First-principles data

Task: estimate the DFT (PBE) result for KWMoO6 in F-43m.
Answer: net spin moment 0.00 μ_B/atom

Task: estimate the DFT (r2SCAN) result for AlCu3Li2 in Pmmm, orthorhombic.
Answer: net spin moment 0.00 μ_B/atom